Computed values

Q: What does r2SCAN+rVV10 give for triclinic DyInI₃Br (#2)?
A: The largest Brillouin figure n⁷p²/ρv is 2300.4 10⁻⁹ m² s/kg and the change of the mean refractive index with pressure is 124.85 10⁻³ per GPa.